Computed values

LAK on r²SCAN geometries gives an O atom (bonded to 1 Ga and 2 Zn at 1.81 to 1.94 Å) in amorphous In-Ga-Zn oxide (In:Ga:Zn = 1:3:6) (defect-free, quenched sample 7) (remark: such values missed their lab check; a learned potential made the glass) a ¹⁷O quadrupolar coupling constant C_Q of 4.06 MHz.
LAK on r²SCAN geometries gives an O atom (bonded to 1 In and 2 Zn; 3.32 Å from the defect) at an O vacancy (charge 0; the missing O was bonded to 1 Ga and 2 Zn; nearest metals Ga at 1.4 Å, Zn at 1.5 Å, Zn at 2.1 Å, Zn at 3.1 Å and In at 3.5 Å) in amorphous In-Ga-Zn-O (In:Ga:Zn = 2:1:3) (remark: such values missed their lab check; a learned potential made the glass) a ¹⁷O quadrupolar coupling constant C_Q of 5.69 MHz.
r²SCAN with semicore states predicts that an O atom (bonded to 2 In and 1 Zn at 1.90 to 2.12 Å) in amorphous In-Ga-Zn-O (In:Ga:Zn = 10:1:1) (sample 7, generated by quenching, no defect introduced) (remark: such values missed their lab check; a learned potential made the glass) has a ¹⁷O quadrupolar coupling constant C_Q of 4.17 MHz.
LAK on r²SCAN geometries gives an O atom (neighbours Ga at 1.86 Å (which has 4 O), Ga at 1.95 Å (4 O), In at 2.06 Å (6 O); 2.61 Å from the defect) at an O vacancy holding two H (charge 0; as two H on metals; the missing O was bonded to 2 In and 1 Ga; nearest metals Ga at 1.7 Å, In at 2.2 Å, In at 2.2 Å, In at 3.6 Å and Ga at 3.7 Å) in amorphous In-Ga oxide (In:Ga = 1:1) (remark: such values missed their lab check; a learned potential made the glass) a ¹⁷O quadrupolar coupling constant C_Q of 5.54 MHz and a quadrupolar asymmetry parameter η_Q of 0.17.
r²SCAN with semicore states predicts that an O atom (bonded to 1 In and 2 Ga at 1.87 to 2.08 Å) in a-InGaO (In:Ga = 1:2) (sample 6, generated by quenching, no defect introduced) (remark: such values missed their lab check; a learned potential made the glass) has a ¹⁷O quadrupolar coupling constant C_Q of 5.60 MHz.
LAK on r²SCAN geometries predicts that an O atom (bonded to 3 Ga at 1.90 to 1.98 Å) in am-Ga2O3 (sample 8, generated by quenching, no defect introduced) (remark: such values missed their lab check; a learned potential made the glass) has a ¹⁷O quadrupolar coupling constant C_Q of 5.30 MHz.
LAK on r²SCAN geometries predicts that an O atom (bonded to 1 In and 3 Zn; 3.48 Å from the defect) at an O vacancy (charge +2; the missing O was bonded to 1 In, 1 Ga and 1 Zn; nearest metals Zn at 2.5 Å, In at 2.8 Å, Ga at 2.9 Å, Ga at 3.2 Å and Zn at 3.3 Å) in amorphous In-Ga-Zn-O (In:Ga:Zn = 1:2:1) (remark: such values missed their lab check; a learned potential made the glass) has a ¹⁷O quadrupolar coupling constant C_Q of 3.25 MHz.
LAK on r²SCAN geometries gives an O atom (bonded to 1 In and 3 Ga; 3.54 Å from the defect) at an O vacancy (charge +2; the missing O was bonded to 3 Ga; nearest metals Ga at 2.0 Å, Ga at 2.0 Å, Ga at 2.3 Å, Ga at 2.8 Å and Ga at 3.0 Å) in a-InGaO (In:Ga = 1:5) (remark: such values missed their lab check; a learned potential made the glass) a ¹⁷O quadrupolar coupling constant C_Q of 2.77 MHz.
r²SCAN with semicore states predicts that an O atom (bonded to 2 Ga and 1 Zn at 1.83 to 2.00 Å) in amorphous Ga-Zn oxide (Ga:Zn = 1:1) (defect-free, quenched sample 5) (remark: such values missed their lab check; a learned potential made the glass) has a ¹⁷O quadrupolar coupling constant C_Q of 5.47 MHz.
HSE06 on r²SCAN geometries predicts that an O atom (bonded to 3 In and 1 Ga; 2.36 Å from the defect) at an O vacancy holding two H (charge 0; as two H on metals; the missing O was bonded to 2 In and 2 Ga; nearest metals In at 1.9 Å, Ga at 2.1 Å, In at 2.1 Å, Ga at 2.9 Å and Ga at 3.4 Å) in a-InGaO (In:Ga = 2:1) (remark: such values missed their lab check; a learned potential made the glass; includes a lasting rearrangement of the glass) has a ¹⁷O quadrupolar coupling constant C_Q of -2.01 MHz.
r²SCAN gives an O atom (bonded to 2 Ga and 1 Zn; 1.90 Å from the defect) at interstitial H (charge +1; as a hydroxyl; nearest metals Zn at 2.5 Å, Ga at 2.6 Å, In at 2.6 Å, In at 2.7 Å and In at 2.7 Å) in amorphous In-Ga-Zn oxide (In:Ga:Zn = 2:3:1) (remark: such values missed their lab check; a learned potential made the glass) a ¹⁷O quadrupolar coupling constant C_Q of 5.86 MHz and a quadrupolar asymmetry parameter η_Q of 0.14.
HSE06 on r²SCAN geometries gives an O atom (bonded to 3 Ga; 2.52 Å from the defect) at interstitial H (charge -1; as H on metal; nearest metals Ga at 1.7 Å, Ga at 1.8 Å, Ga at 2.8 Å, Ga at 3.0 Å and Ga at 3.6 Å) in a-GaZnO (Ga:Zn = 5:1) (remark: such values missed their lab check; a learned potential made the glass; usually not the lowest form at this charge; includes a lasting rearrangement of the glass) a ¹⁷O quadrupolar coupling constant C_Q of 5.46 MHz.
r²SCAN predicts that an O atom (bonded to 2 In and 2 Zn; 3.06 Å from the defect) at interstitial H (charge -1; as H on metal; nearest metals Zn at 1.6 Å, Zn at 1.7 Å, Zn at 2.7 Å, In at 2.9 Å and Zn at 3.2 Å) in a-InZnO (In:Zn = 1:3) (remark: such values missed their lab check; a learned potential made the glass; usually not the lowest form at this charge; includes a lasting rearrangement of the glass) has a ¹⁷O quadrupolar coupling constant C_Q of 1.33 MHz and a quadrupolar asymmetry parameter η_Q of 0.34.
r²SCAN with semicore states predicts that an O atom (bonded to 4 Zn at 1.96 to 2.03 Å) (the lower in coupling of 2 such) in a-GaZnO (Ga:Zn = 1:5) (sample 3, generated by quenching, no defect introduced) (remark: such values missed their lab check; a learned potential made the glass) has a ¹⁷O quadrupolar coupling constant C_Q of -1.16 MHz.
r²SCAN predicts that an O atom (bonded to 4 In; 3.44 Å from the defect) at interstitial H (charge +1; as a hydroxyl; nearest metals In at 2.3 Å, In at 2.6 Å, In at 2.7 Å, In at 2.9 Å and In at 3.3 Å) in amorphous In-Ga-Zn-O (In:Ga:Zn = 3:1:1) (remark: such values missed their lab check; a learned potential made the glass; includes a lasting rearrangement of the glass) has a ¹⁷O quadrupolar coupling constant C_Q of 2.03 MHz and a quadrupolar asymmetry parameter η_Q of 0.29.
LAK on r²SCAN geometries gives an O atom (bonded to 2 In and 1 Zn; 3.06 Å from the defect) at an O vacancy holding two H (charge +2; as one H on metal and a hydroxyl; the missing O was bonded to 3 In and 1 Zn; nearest metals Zn at 1.9 Å, In at 2.1 Å, In at 2.2 Å, Ga at 3.7 Å and In at 3.8 Å) in amorphous In-Ga-Zn oxide (In:Ga:Zn = 2:1:2) (remark: such values missed their lab check; a learned potential made the glass) a ¹⁷O quadrupolar coupling constant C_Q of 3.56 MHz.
HSE06 on r²SCAN geometries predicts that an O atom (bonded to 2 In and 2 Zn; 3.53 Å from the defect) at an O vacancy (charge +2; the missing O was bonded to 1 In and 2 Zn; nearest metals Zn at 2.0 Å, In at 2.1 Å, Zn at 2.4 Å, Zn at 3.4 Å and Zn at 3.4 Å) in a-InZnO (In:Zn = 1:1) (remark: such values missed their lab check; a learned potential made the glass; includes a lasting rearrangement of the glass) has a ¹⁷O quadrupolar coupling constant C_Q of -3.40 MHz.
LAK on r²SCAN geometries predicts that an O atom (bonded to 2 In and 1 Ga at 1.83 to 2.14 Å) in amorphous In-Ga-Zn-O (In:Ga:Zn = 1:4:1) (sample 7, generated by quenching, no defect introduced) (remark: such values missed their lab check; a learned potential made the glass) has a ¹⁷O quadrupolar coupling constant C_Q of 5.05 MHz.
LAK on r²SCAN geometries predicts that an O atom (bonded to 4 In; 3.12 Å from the defect) at an O vacancy (charge 0; the missing O was bonded to 3 In and 1 Zn; nearest metals In at 2.0 Å, In at 2.2 Å, In at 2.5 Å, Zn at 3.3 Å and In at 3.5 Å) in amorphous In-Zn oxide (In:Zn = 5:1) (remark: such values missed their lab check; a learned potential made the glass; it may ionize in a larger cell) has a ¹⁷O quadrupolar coupling constant C_Q of -1.26 MHz.
HSE06 on r²SCAN geometries gives an O atom (bonded to 3 In and 1 Ga; to 2 In and 1 Ga without the defect; 3.87 Å from the defect) at an O vacancy holding one H (charge -1; as H on metal; the missing O was bonded to 1 In, 1 Ga and 1 Zn; nearest metals Zn at 1.7 Å, In at 1.9 Å, Ga at 2.3 Å, Ga at 2.6 Å and Ga at 3.1 Å) in am-InGaZnO4 (remark: such values missed their lab check; a learned potential made the glass; it may ionize in a larger cell; metals trap two of the electrons, and in HSE06 such forms are almost never as stable as charge +1) a ¹⁷O quadrupolar coupling constant C_Q of 2.27 MHz.
HSE06 on r²SCAN geometries gives an O atom (bonded to 4 In; 2.63 Å from the defect) at an O vacancy (charge 0; the missing O was bonded to 2 In and 2 Zn; nearest metals Zn at 1.7 Å, In at 2.1 Å, In at 2.1 Å, Zn at 2.7 Å and Zn at 3.3 Å) in amorphous In-Zn oxide (In:Zn = 1:2) (remark: such values missed their lab check; a learned potential made the glass; it may ionize in a larger cell) a ¹⁷O quadrupolar coupling constant C_Q of 2.23 MHz.
LAK on r²SCAN geometries predicts that an O atom (bonded to 3 Ga; 2.49 Å from the defect) at an O vacancy (charge +2; the missing O was bonded to 2 Ga and 1 Zn; nearest metals Ga at 1.8 Å, Zn at 2.3 Å, Ga at 2.4 Å, Ga at 3.1 Å and Ga at 3.1 Å) in a-GaZnO (Ga:Zn = 2:1) (remark: such values missed their lab check; a learned potential made the glass) has a ¹⁷O quadrupolar coupling constant C_Q of 4.28 MHz.
LAK on r²SCAN geometries gives an O atom (bonded to 1 In and 2 Ga; to 2 In and 2 Ga without the defect; 2.42 Å from the defect) at an O vacancy holding two H (charge 0; as two H on metals; the missing O was bonded to 3 In and 1 Ga; nearest metals In at 2.1 Å, Ga at 2.2 Å, In at 2.4 Å, In at 2.4 Å and Ga at 3.7 Å) in amorphous In-Ga-Zn-O (In:Ga:Zn = 3:2:1) (remark: such values missed their lab check; a learned potential made the glass; the sign means little, as η is near 1) a ¹⁷O quadrupolar coupling constant C_Q of 3.24 MHz.
LAK on r²SCAN geometries gives an O atom (bonded to 3 In and 1 Ga; 3.40 Å from the defect) at interstitial H (charge -1; as H on metal; nearest metals In at 1.8 Å, In at 1.9 Å, Ga at 2.8 Å, In at 3.1 Å and In at 3.4 Å) in amorphous In-Ga oxide (In:Ga = 3:1) (remark: such values missed their lab check; a learned potential made the glass; usually not the lowest form at this charge) a ¹⁷O quadrupolar coupling constant C_Q of -2.25 MHz.